Calculated properties

Formula, Symmetry, Theory, Optimally tuned short-range exact-exchange fraction [%], Spread Ω of the Wannier function used in the optimal tuning [Å²]
CdIn2SiP4, I-4, an optimally tuned hybrid (PBE-based), 22.5, 3.52
Th2N2Po, I4/mmm, an optimally tuned hybrid (PBE-based), 29.0, 3.92